Computed values

| crystal | case | theory | remark | result |
|---|---|---|---|---|
| C2H6 on Mo(111) | - | r2SCAN+rVV10//rev-vdW-DF2 | the same calculation in rev-vdW-DF2 missed its lab check | chemisorption or physisorption energy (negative if bound) -0.41 eV; formation energy relative to CH4(g) and H2(g) 0.39 eV |
| NH3 on Si(100)-(2×1) with each dimer atom capped by a single Br | molecular adsorbate, areal density 0.85 nm⁻² | r2SCAN+rVV10 | not checked against measurements | E_slab+ads − E_slab − E_ads,free -0.20 eV |
| Ti(OiPr)4 adsorbed on TiN(111), with a full layer of NH in the places of the next N | coverage 0.68 per nm², intact | vdW-DF2 | not checked against measurements; an idealized termination | E_slab+ads − E_slab − E_ads,free -0.98 eV |
| BiCl3-adsorbed α-cristobalite SiO2 (101) surface, 4.9 single silanol groups/nm² | molecular adsorbate, areal density 0.61 nm⁻² | HSE06-D3//r2SCAN+rVV10 | the same calculation in r2SCAN+rVV10 missed its lab check | E_slab+ads − E_slab − E_ads,free -1.13 eV |
| SiH2I2* on Si-terminated tetragonal MoSi2(112) precovered with 16.9 Si*/nm² | slab cell with a surface area of 1.24 nm² | rev-vdW-DF2 | this method missed its lab check on clean surfaces; the surface itself rearranges; the layer rearranges into a lower form than its reference; the layer has a lower arrangement that the search missed | chemisorption or physisorption energy (negative if bound) -0.67 eV; change in adsorption energy relative to the clean surface (positive = weaker binding) -0.04 eV |
| CoCp2 adsorbed on bare NiSi(010), in the setting Pnma, whose b is the shortest axis | molecular adsorbate, areal density 0.89 nm⁻² | vdW-DF2 | not checked against measurements; partly dissociated, with a bond stretched by over 18%; the thin slab distorts; the surface is metastable, as it has a lower form | E_slab+ads − E_slab − E_ads,free -0.75 eV |
| SiF4 adsorbed on fluorinated rutile TiO2(110) with 5.2 terminal and 5.2 bridging F per nm² | molecular adsorbate, areal density 0.87 nm⁻² | RPBE-D3//r2SCAN+rVV10 | not checked against measurements; depends on the slab's thickness; the surface is metastable, as it has a lower form | E_slab+ads − E_slab − E_ads,free -0.21 eV |
| Al(CH3)3 adsorbed on Cl-precovered Rh(111) with 6.0 Cl atoms per nm² | slab cell with a surface area of 1.01 nm² | RPBE//rev-vdW-DF2 | the same calculation in rev-vdW-DF2 missed its lab check on clean surfaces; the layer rearranges into a higher form than its reference, and a lower one may exist | chemisorption or physisorption energy (negative if bound) 0.25 eV; change in adsorption energy relative to the clean surface (positive = weaker binding) 1.11 eV |
| CH3 adsorbed on the CO-precovered (8.5 nm⁻²), Al/Ni-terminated NiAl(110) surface | slab cell with a surface area of 0.94 nm² | rev-vdW-DF2 | this method missed its lab check on clean surfaces | chemisorption or physisorption energy (negative if bound) -1.42 eV; change in adsorption energy relative to the clean surface (positive = weaker binding) 0.27 eV |
| WF6 on an a-Al2O3 slab with a surface density of 7.2 F per nm² | molecular adsorbate, areal density 0.90 nm⁻² | ωB97M-V//r2SCAN+rVV10 | not checked against measurements; one small patch, and a learned potential made the glass; the surface is metastable, as it has a lower form; a bond of the surface opens | E_slab+ads − E_slab − E_ads,free -1.99 eV |
| atomic N adsorbed on Ru(0001), with a quarter layer of O in hcp hollows (2×2) | θ = 0.99 nm⁻² | vdW-DF2 | not checked against measurements | E_slab+ads − E_slab − E_ads,free -5.07 eV; adsorption energy referenced to half a gas-phase N2 molecule 0.05 eV |
| Hf(NEtMe)4 adsorbed on a free monolayer of WSe2 | coverage 0.66 per nm², intact | RPBE-D3//r2SCAN+rVV10 | not checked against measurements | E_slab+ads − E_slab − E_ads,free -1.04 eV |